a-SiO₂ with a surface OH coverage of 4.1 per nm², reaction O-[C3H9Si]* + MoF6 → O-MoF5* + [C3H9Si]F at a full inhibitor layer of (dimethylamino)trimethylsilane (bound by SiMe3(NMe2) + H* → SiC3H9* + C2H7N; 2.8 per nm²), less one molecule per cell,, supercell area 1.45 nm², p_gas = 10 Pa by transition-state theory on optB88-vdW//r2SCAN+rVV10 (remark: not checked against measurements; an unconfirmed saddle; one patch of a glass that a learned potential made; the slab has a lower form; with estimated vibrations) -> log k (base 10, k in s⁻¹) for the surface reaction from the adsorbed state at 400 °C -0.7